DFT results

HSE06 predicts that O<sub>5</sub>Sr<sub>3</sub>Ti [I4/mcm] has a computed minimum direct band gap of 4.61 eV.
r²SCAN gives BSi<sub>16</sub>Zr<sub>20</sub> [P1] (spin polarisation off) an E<sub>form</sub> of -0.9 eV atom⁻¹.
r²SCAN predicts that the (211) surface of MgGaAlO4 [Imma] (remark: may be polar) has a γ<sub>surf</sub> of 1.8 J/m².
r2SCAN+rVV10 predicts that Ba<sub>2</sub>Br<sub>2</sub>CuO<sub>2</sub> [I4/mmm] has a bulk modulus B<sub>0</sub> of 48 GPa.